DFT results

1. low-density a-InGaZnO4 model with ρ = 5.53 g·cm⁻³, In atom (neighbours O at 2.10, 2.12, 2.14 and 2.23 Å; H at 1.81 Å; nearest metal Ga at 3.16 Å; 1.81 Å from the defect) at interstitial H (charge -1; as H on metal; nearest metals In at 1.8 Å, In at 2.1 Å, Zn at 2.9 Å, In at 3.4 Å and In at 3.5 Å): r2SCAN ΔSCF (remark: not checked against measurements; a learned potential made the glass; usually not the lowest form at this charge; without the cell's charged background, about 0.2 eV higher per unit of positive charge) In 3d core-level shift (CLS) from the mean In binding energy in the pristine film -0.09 eV